{"formula": "TaMoCr2C2", "sg": "Pm, monoclinic", "xc": "r2SCAN", "average of the 3 shortest interatomic distances from the Ta site [angstrom]": 2.136}